Calculations on BeMgSe₂ [I-42d, #122] with the study of doping limits (r2SCAN+rVV10, against HSE06's band edges) yield an n-type doping limit below the conduction band minimum of 0.39 eV and a p-type pinning energy relative to the VBM of -0.12 eV.

Calculations on PtTe5 [P2/m] with r²SCAN yield a magnetic moment of 0.00 Bohr magnetons per atom.

With r²SCAN, we obtain for AuLa [Pnma, #62] a ΔE_f of -0.90 eV per atom.

With r2SCAN+rVV10, we obtain for a (001)-oriented Ni₂CaGe₂ surface [I4/mmm, #139] (no spin) a WF of 2.49 eV.

With r2SCAN+rVV10, we obtain for SnCoLu [Pnma, #62] a ΔE_f of -0.48 eV per atom.

Calculations on face-centered cubic Hf with r²SCAN yield a rigidity modulus of 49 GPa and a Young's modulus of elasticity of 128 GPa. Measurements on Hf (hcp, P63/mmc) find a shear modulus of 56 GPa and a Young's modulus of 138 GPa (294 K).

Calculations on the (001) surface of Mn3Pt7 [C2/m] with r²SCAN yield a surface energy per unit area of 2.08 J m⁻².

With r²SCAN, we obtain for Hf3SiO8 [I-42m] (element: O) an energy to create one oxygen vacancy on a crystal facet of 5.79 eV.

Calculations on Ti₁₁O₁₄ [C2/m, #12] with r²SCAN (remark: the magnetic order is undecided) yield a largest atomic magnetic moment of 0.54 Bohr magnetons, a μ_0M of 0.00 T and an unsigned degree of spin polarisation at E_F of 0.00 %.

Calculations on AlCs₂HF₄ [Pnma, #62] with HSE06 yield a calculated energy gap of 6.98 eV.

With r2SCAN+rVV10, we obtain for a (101)-oriented SnRb₂Te₅ surface [I4/mcm, #140] (remark: may be polar) a surface energy per unit area of 0.39 J m⁻².

Calculations on Sn₂Co [I4/mcm, #140] with PBEsol yield a calculated energy gap of 0.00 eV.